Calculated properties

PBEsol run on cobalt aluminide(112̄0) surface [R3̄m], 6.8 Å thick layer (remark: doubtful: it includes the strain energy of another functional's geometry) finished: surface energy γ = 2.11 J/m^2
rev-vdW-DF2 run on alpha-PbO [P4/nmm], sheet, 2 layers finished: theoretical band gap = 2.04 eV; vs lab value: bulk PbO (α-PbO litharge, tetragonal, P4/nmm): band gap 1.92 eV
PBE run on Pb₂RuFeO₆ [Fm3̄m] (remark: not the ground state) finished: heat of formation = -1.05 eV per atom
r2SCAN run on SnGe₃(112̄0) surface [P3m1], 6.2-Å-thick slab passivated with hydrogen finished: CBM depth below vacuum = 3.08 eV